Calculated properties

Within r²SCAN, the (1 1 0) facet of AgCu₂AsS₄ in No. 121 (outermost layer AgAsS₂, subsurface S) is found to have a vacuum work function of 5.66 eV.

The (0 0 1) facet of Sc₈C₂N₃ in No. 12 (outermost layer 3 Sc, subsurface Sc) was studied in r²SCAN, where its vacuum work function equals 4.42 eV.

Within r²SCAN, the (1 0 2) facet of Hf₂AlGe₃ in No. 38 (outermost layer Ge, subsurface Ge and Hf) is found to have a vacuum work function of 4.66 eV.

Within r²SCAN, the (0001) facet of Ta₆Zn₇ in No. 166 (outermost layer Ta, subsurface Zn) is found to have a vacuum work function of 4.16 eV.

Within r²SCAN+rVV10, the (1 1 0) facet of Cd₂Sn₂Sb₃As in No. 5 (outermost layer Sb, subsurface Sn and Sb) is found to have a vacuum work function of 4.86 eV.

Within r²SCAN, the (10-10) surface of TiTa2AlC2 in P63/mmc (ending in 0.5 Al (out of TiAl) over Ta (out of TaC), C (out of TaC), TiAl0.5 (out of TiAl) and TaC) is found to have a vacuum work function of 4.12 eV.

The (001) surface of L10 MnIr in P4/mmm (ending in half a plane of Mn over Ir) was studied in r²SCAN, where its vacuum work function equals 3.91 eV.

Within r²SCAN, the (1 1 0) facet of TbCu₄Ag in No. 216 (outermost layer a half-occupied layer of Cu, subsurface TbCu₂Ag) is found to have a vacuum work function of 4.14 eV.

Within r²SCAN, the (201) surface of Yb2MgSi2 in P4/mbm (ending in Si over Yb) is found to have a vacuum work function of 3.61 eV.

Within r²SCAN, the (1 1 0) facet of TaSe₄ in No. 124 (outermost layer Se, subsurface Se and Ta) is found to have a vacuum work function of 4.10 eV.

The (2 1 0) facet of cubic LaTiO₃ (outermost layer TiO₂, subsurface LaO) was studied in r²SCAN, where its vacuum work function equals 2.23 eV.

The (0 1 0) facet of Nb₅Bi in No. 65 (outermost layer NbBi, subsurface Nb) was studied in r²SCAN, where its vacuum work function equals 3.73 eV.

Within r²SCAN, the (0 0 1) facet of Sc₈Te₃ in No. 12 (outermost layer a half-occupied layer of Te, subsurface 2 Sc) is found to have a vacuum work function of 3.65 eV.

The (10-10) surface of Ti2PdC in P63/mmc (ending in Pd (out of Ti2Pd) over 2 Ti (out of Ti2Pd) and 2 C) was studied in r²SCAN, where its vacuum work function equals 4.17 eV.

The (0 0 1) facet of La₅AuSe₄ in No. 71 (outermost layer LaSe, subsurface LaSe, LaSe and LaAu) was studied in r²SCAN+rVV10, where its vacuum work function equals 2.34 eV.

The (0 1 1) facet of Ba₈Pt₅ in No. 38 (outermost layer BaPt, subsurface Pt) was studied in r²SCAN, where its vacuum work function equals 2.08 eV.

Within r²SCAN, the (0 1 0) facet of AgAsS in No. 62 (outermost layer AgAsS, subsurface AgAsS) is found to have a vacuum work function of 5.19 eV.

Within r²SCAN, the (101̄1) facet of Sc₂Co₃Ir in No. 166 (outermost layer Co, subsurface Sc) is found to have a vacuum work function of 3.45 eV.

Within r²SCAN, the (1 1 2) facet of Sr₅Sn₃ in No. 140 (outermost layer a half-occupied layer of Sr, subsurface Sr) is found to have a vacuum work function of 2.25 eV.

Within r²SCAN, the (0001) surface of TiRuP in P-62m (ending in Ru3P2 over Ti3P) is found to have a vacuum work function of 4.86 eV.

The (111) surface of LuCoC2 in Amm2 (ending in C over C and Lu) was studied in r²SCAN, where its vacuum work function equals 4.01 eV.

The (2 0 1̄) facet of Ca₃Cu₄Al₂ in No. 12 (outermost layer Ca, subsurface Cu) was studied in r²SCAN, where its vacuum work function equals 2.62 eV.

Within r²SCAN, the (001) surface of ScMg3Au2 in Pmc21 (ending in half a plane of Mg over Mg and Au) is found to have a vacuum work function of 3.54 eV.

The (0001) facet of YNiAl₄Ge₂ in No. 166 (outermost layer a half-occupied layer of Y, subsurface Ge) was studied in r²SCAN, where its vacuum work function equals 2.38 eV.